DFT results

When ordered AlAs0.5Sb0.5 in R3m is calculated with PET-OMAD-S (machine-learned potential), the lowest optical-branch frequency at the BZ center (negative for an imaginary mode) is 57.48 cm-1.